Au₂SeCl₂ (#2), substitutional bismuth impurity at the selenium site (Bi_Se), 25% Bi
functional: r²SCAN+D3(BJ)
lattice parameter a: 3.793 Å
lattice parameter b: 7.248 Å
c: 8.847 Å
average distance from the dopant site to its 4 nearest neighbors: 2.812 Å
relative variation of the volume per atom: 1.088 %

ordered Sn₀.₁₂₅Ge₀.₈₇₅ (#146)
functional: DFT (r2SCAN)
lattice parameter a: 10.13 Å
c: 6.045 Å

La2Au3Cu (Pmm2)
functional: DFT (r2SCAN)
lattice parameter a: 3.811 Å
lattice parameter b: 4.578 Å
c: 8.091 Å

SrNbNO₂ (#46), substitutional arsenic impurity at the nitrogen site (As_N), 1 in 6
functional: DFT (r2SCAN)
lattice parameter a: 7.947 Å
lattice parameter b: 5.963 Å
c: 6.064 Å
mean nearest-neighbor distance dNN of the dopant site: 2.344 Å
relative variation of the volume per atom: 6.659 %